Computed values

[DFT (r2SCAN)] orthorhombic RuS₂ (Pnnm, no. 58), cobalt incorporated on the ruthenium sublattice, sublattice concentration 1/8: net spin magnetic moment per cell = 1 μB, maximum site-projected spin moment = 1.098 μB
[DFT (PBE)] monoclinic Ga₄AsPSb₂ (Pm, no. 6), neutral phosphorus self-interstitial, 32-atom supercell: net spin magnetic moment per cell = 0.927 μB, maximum site-projected spin moment = 0.161 μB
[PBE0] tetragonal Hg₃SeTe₂ (I4̄m2, no. 119), arsenic incorporated on the selenium sublattice, sublattice concentration 1/5 (remark: doubtful): net spin magnetic moment per cell = 2.998 μB
[HSEsol] orthorhombic NbV₃O₈ (Cmmm, no. 65), neutral oxygen self-interstitial, 24-atom supercell: net spin magnetic moment per cell = 6 μB, maximum site-projected spin moment = 1.371 μB
[RPBE] BSb, germanium incorporated on the boron sublattice in a sheet, sublattice concentration 1/16: net spin magnetic moment per cell = 1 μB, maximum site-projected spin moment = 0.200 μB
[PBEsol+D3] GeSiO4 (I-4), B substituting for Si, 1 in 5: net spin magnetic moment per cell = 1 μB, maximum site-projected spin moment = 0.241 μB
[PBE+D3(BJ)] SnPtS2Se2 (P3m1), Ga substituting for Sn, 1 in 4 (remark: doubtful): net spin magnetic moment per cell = 0.440 μB, maximum site-projected spin moment = 0.033 μB
[DFT (PBE)] trigonal W₂S₃Se (P3m1, no. 156), neutral antisite tungsten on the selenium sublattice, 24-atom supercell: net spin magnetic moment per cell = 2 μB, maximum site-projected spin moment = 1.846 μB
[DFT (LDA)] Pb2ZrTiO6 (I4mm), F substituting for O (site 2 of 3), 16.7% F (remark: doubtful: the moment doesn't fit the electron count, so bands are partly filled on this k-mesh): net spin magnetic moment per cell = 0.804 μB, maximum site-projected spin moment = 0.682 μB
[DFT (PBE)] rhombohedral Sr₂LaRuO₆ (R3̄, no. 148), neutral strontium monovacancy, 30-atom supercell (remark: not the ground state): net spin magnetic moment per cell = 7 μB, maximum site-projected spin moment = 1.650 μB
[DFT (PBE)] WMoSTe3 (P3m1), Bi substituting for Te (site 1 of 3), 1 in 12 (remark: doubtful: the moment doesn't fit the electron count, so bands are partly filled on this k-mesh): net spin magnetic moment per cell = 0.546 μB, maximum site-projected spin moment = 0.092 μB
[WC] ScInO3 (P63/mmc), neutral Sc vacancy, 30-atom cell: net spin magnetic moment per cell = 3 μB, maximum site-projected spin moment = 0.481 μB